r²SCAN gives AgPbScF6 in P-31c a n(Sc 3d) per atom summed over filled states of 1.0, a centre of gravity of the occupied Sc 3d states with respect to the top of the valence band of -4.39 eV, a n(F 2p) per atom summed over filled states of 5.6 and a centre of gravity of the occupied F 2p states with respect to the top of the valence band of -3.76 eV.
r²SCAN predicts that orthorhombic tantalum tungsten boride Ta3W3B4 in Amm2, No. 38 has a n(Ta 5d) per atom summed over filled states of 3.9, an occupied Ta 5d band center relative to the Fermi level of -3.82 eV, a n(W 5d) per atom summed over filled states of 4.9, an occupied W 5d band center relative to the Fermi level of -3.61 eV, a n(B 2p) per atom summed over filled states of 2.6 and an occupied B 2p band center relative to the Fermi level of -4.69 eV.
r²SCAN gives tetragonal WNi14Al intermetallic in P4/mmm, No. 123 a n(W 5d) per atom summed over filled states of 5.0, an occupied W 5d band center relative to the Fermi level of -3.83 eV, a n(Ni 3d) per atom summed over filled states of 8.8, an occupied Ni 3d band center relative to the Fermi level of -2.26 eV, a n(Al 3p) per atom summed over filled states of 2.6 and an occupied Al 3p band center relative to the Fermi level of -4.48 eV.
r²SCAN gives orthorhombic calcium manganese nitride Ca3MnN4 in Pmn2_1, No. 31 a n(Mn 3d) per atom summed over filled states of 5.0, an occupied Mn 3d band center relative to the Fermi level of -4.47 eV, a n(N 2p) per atom summed over filled states of 4.4 and an occupied N 2p band center relative to the Fermi level of -3.03 eV.
r²SCAN gives α-Pb3V2O8 a n(O 2p) per atom summed over filled states of 4.8 and a centre of gravity of the occupied O 2p states with respect to the top of the valence band of -2.29 eV.
r²SCAN gives Sr2Cu5Ga4 in Fmmm a n(Cu 3d) per atom summed over filled states of 9.7, an occupied Cu 3d band center relative to the Fermi level of -3.30 eV, a n(Ga 4s) per atom summed over filled states of 1.4, an occupied Ga 4s band center relative to the Fermi level of -6.48 eV, a n(Ga 4p) per atom summed over filled states of 2.7 and an occupied Ga 4p band center relative to the Fermi level of -2.80 eV.
r²SCAN predicts that bcc Fe has a n(Fe 3d) per atom summed over filled states of 6.8 and an occupied Fe 3d band center relative to the Fermi level of -2.34 eV.
r2SCAN+U gives Ti10O13 in C2/m a n(Ti 3d) per atom summed over filled states of 2.4, an occupied Ti 3d band center relative to the Fermi level of -3.57 eV, a n(O 2p) per atom summed over filled states of 5.0 and an occupied O 2p band center relative to the Fermi level of -6.18 eV.
r2SCAN+rVV10 gives C14H12N2O4Pb in P-1 a n(Pb 6p) per atom summed over filled states of 1.0, a centre of gravity of the occupied Pb 6p states with respect to the top of the valence band of -3.58 eV, a n(C 2p) per atom summed over filled states of 2.7, a centre of gravity of the occupied C 2p states with respect to the top of the valence band of -5.20 eV, a n(O 2p) per atom summed over filled states of 4.7 and a centre of gravity of the occupied O 2p states with respect to the top of the valence band of -3.82 eV.
r²SCAN gives tetragonal lanthanum technetium oxide La2TcO5 in I4/m, No. 87 a n(O 2p) per atom summed over filled states of 4.8 and a centre of gravity of the occupied O 2p states with respect to the top of the valence band of -2.78 eV.
r²SCAN predicts that PuPd in Pnma has a n(Pu 6d) per atom summed over filled states of 2.1, an occupied Pu 6d band center relative to the Fermi level of -2.43 eV, a n(Pu 5f) per atom summed over filled states of 5.3, an occupied Pu 5f band center relative to the Fermi level of -1.07 eV, a n(Pd 4d) per atom summed over filled states of 9.2 and an occupied Pd 4d band center relative to the Fermi level of -3.53 eV.
r²SCAN predicts that LiAlSi4O10 petalite has a n(Al 3p) per atom summed over filled states of 0.7, a centre of gravity of the occupied Al 3p states with respect to the top of the valence band of -3.39 eV, a n(Si 3p) per atom summed over filled states of 0.9, a centre of gravity of the occupied Si 3p states with respect to the top of the valence band of -4.42 eV, a n(O 2p) per atom summed over filled states of 5.2 and a centre of gravity of the occupied O 2p states with respect to the top of the valence band of -2.54 eV.
r2SCAN+U gives trigonal TmCrTeO6 in P-31c, No. 163 a n(Tm 5d) per atom summed over filled states of 1.1, a centre of gravity of the occupied Tm 5d states with respect to the top of the valence band of -3.92 eV, a n(Cr 3d) per atom summed over filled states of 4.1, a centre of gravity of the occupied Cr 3d states with respect to the top of the valence band of -1.98 eV, a n(Te 5s) per atom summed over filled states of 0.7 and a centre of gravity of the occupied Te 5s states with respect to the top of the valence band of -10.01 eV.
r²SCAN gives La3Mg2Pt3In in Amm2 a n(In 5s) per atom summed over filled states of 1.3, an occupied In 5s band center relative to the Fermi level of -5.69 eV, a n(In 5p) per atom summed over filled states of 2.2 and an occupied In 5p band center relative to the Fermi level of -2.46 eV.
r²SCAN predicts that tetragonal strontium rhodium zinc arsenide Sr2Rh4ZnAs3 in P-4m2, No. 115 has a n(Rh 4d) per atom summed over filled states of 8.5, an occupied Rh 4d band center relative to the Fermi level of -2.66 eV, a n(Zn 3d) per atom summed over filled states of 10, an occupied Zn 3d band center relative to the Fermi level of -7.44 eV, a n(As 4s) per atom summed over filled states of 1.6 and an occupied As 4s band center relative to the Fermi level of -11.90 eV.
r²SCAN gives hexagonal yttrium cobalt germanide Y2Co3Ge in P6_3/mmc, No. 194 a n(Y 4d) per atom summed over filled states of 2.3, an occupied Y 4d band center relative to the Fermi level of -2.51 eV, a n(Co 3d) per atom summed over filled states of 7.8, an occupied Co 3d band center relative to the Fermi level of -2.49 eV, a n(Ge 4s) per atom summed over filled states of 1.4 and an occupied Ge 4s band center relative to the Fermi level of -9.28 eV.
r²SCAN gives La2Rh4PdSb3 in P-4m2 a n(Pd 4d) per atom summed over filled states of 9.3, an occupied Pd 4d band center relative to the Fermi level of -2.72 eV, a n(Sb 5s) per atom summed over filled states of 1.5, an occupied Sb 5s band center relative to the Fermi level of -10.24 eV, a n(Sb 5p) per atom summed over filled states of 3.3 and an occupied Sb 5p band center relative to the Fermi level of -3.86 eV.
r²SCAN predicts that cubic manganese cobalt carbide Mn2Co6C in Fm-3m, No. 225 has a n(Mn 3d) per atom summed over filled states of 5.7, an occupied Mn 3d band center relative to the Fermi level of -2.24 eV, a n(Co 3d) per atom summed over filled states of 7.8, an occupied Co 3d band center relative to the Fermi level of -2.00 eV, a n(C 2p) per atom summed over filled states of 3.4 and an occupied C 2p band center relative to the Fermi level of -5.92 eV.
r²SCAN predicts that tetragonal TiNb2Sn intermetallic in P4_2/mmc, No. 131 has a n(Ti 3d) per atom summed over filled states of 2.9, an occupied Ti 3d band center relative to the Fermi level of -1.25 eV, a n(Nb 4d) per atom summed over filled states of 4.4, an occupied Nb 4d band center relative to the Fermi level of -1.80 eV, a n(Sn 5s) per atom summed over filled states of 1.2 and an occupied Sn 5s band center relative to the Fermi level of -8.31 eV.
r2SCAN+U gives K3ThU2O9 in P3m1 a n(K 3p) per atom summed over filled states of 6.0, a centre of gravity of the occupied K 3p states with respect to the top of the valence band of -13.15 eV, a n(Th 6d) per atom summed over filled states of 1.4, a centre of gravity of the occupied Th 6d states with respect to the top of the valence band of -3.51 eV, a n(Th 5f) per atom summed over filled states of 0.7 and a centre of gravity of the occupied Th 5f states with respect to the top of the valence band of -2.44 eV.
r²SCAN gives Zr2Au6In in C2/m a n(Zr 4d) per atom summed over filled states of 3.1, an occupied Zr 4d band center relative to the Fermi level of -3.01 eV, a n(Au 5d) per atom summed over filled states of 9.6, an occupied Au 5d band center relative to the Fermi level of -5.21 eV, a n(In 5s) per atom summed over filled states of 1.3 and an occupied In 5s band center relative to the Fermi level of -6.56 eV.
r2SCAN+rVV10 predicts that triclinic LuPSe4 in P-1, No. 2 has a n(Lu 5d) per atom summed over filled states of 1.8, a n(Lu 4f) per atom summed over filled states of 14, a centre of gravity of the occupied Lu 4f states with respect to the top of the valence band of -4.51 eV, a n(P 3p) per atom summed over filled states of 2.9, a n(Se 4p) per atom summed over filled states of 4.4 and a centre of gravity of the occupied Se 4p states with respect to the top of the valence band of -2.33 eV.
r²SCAN gives trigonal potassium lithium telluride K2Li12Te7 in P-3, No. 147 a n(K 3p) per atom summed over filled states of 6.0, a centre of gravity of the occupied K 3p states with respect to the top of the valence band of -14.30 eV, a n(Te 5s) per atom summed over filled states of 1.8, a centre of gravity of the occupied Te 5s states with respect to the top of the valence band of -10.36 eV, a n(Te 5p) per atom summed over filled states of 5.3 and a centre of gravity of the occupied Te 5p states with respect to the top of the valence band of -1.90 eV.
r²SCAN predicts that tetragonal CaPd2Ag4 intermetallic in I4/mmm, No. 139 has a n(Pd 4d) per atom summed over filled states of 9.5, an occupied Pd 4d band center relative to the Fermi level of -2.29 eV, a n(Ag 4d) per atom summed over filled states of 9.9 and an occupied Ag 4d band center relative to the Fermi level of -4.86 eV.